First-principles data

| crystal | symmetry | case | method | remark | surface formation energy [J/m²] |
|---|---|---|---|---|---|
| Mg-Ag-Ga compound Mg4Ag2Ga5 | No. 10 | (1 0 -3) facet | r2SCAN | perhaps lowered by a distortion | 0.78 |
| Zr4GeC2 | Cmcm | (001) surface | r2SCAN+rVV10 | - | 2.21 |